Computed values

Calculations on TlPbNpCl6 in P-31c with r²SCAN+rVV10 yield a saturation magnetisation μ_0M_s of 0.15 T.
Calculations on KTi2Br7 in P21/m with r²SCAN+U+rVV10 yield a K 3p orbital occupancy per atom of 6.0, a centroid of the occupied K 3p PDOS (E_VBM = 0) of -13.28 eV, a Ti 3d orbital occupancy per atom of 2.5, a centroid of the occupied Ti 3d PDOS (E_VBM = 0) of -1.93 eV, a Br 4p orbital occupancy per atom of 5.4 and a centroid of the occupied Br 4p PDOS (E_VBM = 0) of -2.41 eV.